[rev-vdW-DF2] α-cristobalite SiO₂(101) slab bearing 4.9 single silanols (≡Si-OH) per square nanometer of surface, band of the Mo-O stretch of O bonded to Mo (the lower in wavenumber of 2 such; one mode per cell) at the reacting site after the step O-SiMe3* + MoO2Cl2 → O-MoO2Cl* + SiMe3Cl (earlier: SiMe3(NMe2) binds at O-H and loses NMe2 as HNMe2), slab model with a cell area of 1.6 nm² (remark: such values missed their lab check in r2SCAN+rVV10; the product may have lower forms): harmonic wavenumber = 941 cm-1
[rev-vdW-DF2//r2SCAN+rVV10] hydroxylated monoclinic HfO2(-111), with 2.3 terminal OH and 2.3 bridging OH per nm², reaction O-H* + O-Mg(OH)* → (O)2Mg* + H2O (condensation; following O-H* + MgCp2 → O-Mg(C5H5)* + CpH and then O-Mg(C5H5)* + H2O → O-Mg(OH)* + CpH; the grafted Mg is bonded to two O and one OH of the surface), 1.31 nm² cell (remark: not checked against measurements): reaction energy (to the separated products) = 2.48 eV, reaction energy (to the adsorbed products, before desorption) = 1.27 eV, desorption energy of the gaseous product = 1.21 eV
[r2SCAN + defect scattering theory] cubic Al₃Li (Pm-3m), defect formed when N substituted on the Al site rearranges (remark: not checked against measurements; a host atom left its site as it relaxed; another form has nearly the same energy): residual resistivity in the dilute limit = 12.7 μΩ cm per at.%
[PBEsol on HSE06 geometries] ZnO, Cu–Na complex (Cu(Zn)–Na(Zn)), charge 0, spin 1, about Cs symmetry, nucleus: Na with 4 O at 2.17 to 2.25 Å, part of the defect, 3.17 Å from the atom with the most spin (remark: the isotropic part lacks core polarization): isotropic ²³Na hyperfine coupling a = -0.56 MHz, axial ²³Na hyperfine coupling b (A∥ = a + 2b) = 0.70 MHz